First-principles data

Formula	Space group	Case	Method	Remark	Result
Ca2SeTe	R-3m	-	DFT-HSE06	-	theoretical band gap 2.36 eV
GeHfSe4	I4_1/a	ε_[100] = +1.2%, uniaxial	r2SCAN+D3(BJ)	-	density of states within about 0.4 eV of the Fermi level 0.239 states/eV per atom
ZrTiS4	P2/m	-	rVV10	-	density 3.470 g/cm³; mean distance to the nearest neighbour 2.485 Å; lattice constant a 5.767 Å; lattice constant b 3.579 Å; lattice constant c 6.200 Å; β of the conventional cell 90.12 °
Au2LaP2Sr	P-3m1	-	PET-OMAD-S (machine-learned potential)	-	elastic constant C44 37.74 GPa; Poisson's ratio (Hill average) 0.274; longitudinal speed of sound in a polycrystal 3.970 km/s; transverse speed of sound in a polycrystal 2.215 km/s; elastic Debye temperature 261.2 K
BaGa	R-3m	ε_[11-20] = +1.5%, uniaxial	PET-OMat-S (machine-learned potential)	-	lowest optical phonon at the zone centre (negative if imaginary) 29.82 cm⁻¹
K6Zn3O	C2/m	on the lattice of K6Hg3O	MACE-MPA-0 (machine-learned potential)	without LO-TO splitting	top optical phonon 245 cm-1
BiK3Te4	I-43m	-	DFT (LDA)	-	energy of formation -0.60 eV/atom
InAl3N2P2	P3m1	-	DFT-PBEsol	-	volume 16.0 Å³/atom
Cl6GaLuRb2	R-3	-	DFT-PBEsol	-	volume 30.3 Å³/atom
MoAg2Cu	I4/mmm	-	MACE-MPA-0 (machine-learned potential)	-	volume 16.1 Å³/atom
cubic Al3Ti	-	ε_[110] = +0.5%, uniaxial	PET-OMAD-S (machine-learned potential)	-	lowest optical phonon at the zone centre (negative if imaginary) 249.2 cm⁻¹
AlAs3N3P	P3m1	-	DFT-r2SCAN	-	density 3.806 g/cm³; mean distance to the nearest neighbour 2.064 Å; lattice constant a 3.322 Å; lattice constant c 14.83 Å; mean distance from the As site to its first shell of neighbours 2.225 Å
CV2	P-3m1	-	DFT-PBEsol	-	density of states within about 0.2 eV of the Fermi level 0.538 states/eV per atom; mean Fermi velocity 2.211 10⁵ m/s
Cr2TaV7W2	I4mm	-	SevenNet-0 (machine-learned potential)	-	energy of formation -0.14 eV/atom
Ni3W4	P6/mmm	-	BLYP	doubtful: it includes the strain energy of another functional's geometry	energy of formation 0.12 eV/atom
CdMg3S2Te2	Pm	+0.75% (001) biaxial strain	PET-MAD-S 1.6 (machine-learned potential)	-	volume 28.6 Å³/atom
CrMgTi2	P4/mmm	lattice fixed to that of MgTi2Mo	DFT-PBEsol	-	lowest optical phonon at the zone centre (negative if imaginary) 108.2 cm⁻¹
NSSc2	R3m	-	DFT-HSE06	-	energy of formation -1.98 eV/atom
LiZnPO4	I-4	-1% uniaxial strain along [100]	DFT-PBEsol	-	theoretical band gap 4.21 eV
Sb2Sc3Se	Immm	-	vdW-DF-cx	doubtful: it includes the strain energy of another functional's geometry	energy of formation -1.22 eV/atom
Hf3Mg2	R-3m	-	MACE-MPA-0 (machine-learned potential)	-	energy of formation 0.19 eV/atom
BiGa2Sb	I-42d	lattice fixed to that of Al2SbBi	MACE-MPA-0 (machine-learned potential)	-	lowest optical phonon at the zone centre (negative if imaginary) 49.73 cm⁻¹
H3SBr	R3m	+3% uniaxial strain along [1-100], other dimensions held	rVV10	-	energy relative to the unstrained cell 1.407 meV/atom; uniaxial stress, positive in tension 1.121 GPa
CdSb2	I4_122	-	SG4	-	lowest optical phonon at the zone centre (negative if imaginary) 27.44 cm⁻¹